First-principles data

DFT-r2SCAN run on Ge (space group Fd-3m), ordered alloy with Zn on 1 of 16 Ge sites, neutral Ge15Zn cell of symmetry F-43m, in shear on (111) along [11-2], other stresses relaxed finished: separation of the germanium–zinc neighbours most extended by the load when sheared to 17.5% strain = 2.438 Å, separation of the germanium–zinc neighbours most extended by the load when sheared to 21% strain = 2.455 Å, separation of the germanium–zinc neighbours most extended by the load when sheared to 24.5% strain = 2.470 Å, separation of the germanium–zinc neighbours most extended by the load when sheared to 28% strain = 2.488 Å, separation of the germanium–zinc neighbours most extended by the load when sheared to 31.5% strain = 2.510 Å, separation of the germanium–zinc neighbours most extended by the load when sheared to 35% strain = 2.537 Å